Simulation summary

| compound | symmetry | case | functional | result |
|---|---|---|---|---|
| Rb2MgIBr3 | Immm | at 6 GPa | GW (G0W0@HSE06) | calculated direct band gap 6.840 eV |
| V4AlSn | #97 | - | PBEsol | C33 283.4 GPa; C44 41.83 GPa; ν_VRH 0.399; longitudinal acoustic velocity (polycrystalline average) 5.391 km s⁻¹; shear sound speed (polycrystalline) 2.214 km s⁻¹; Debye characteristic temperature from elastic data 300.4 K |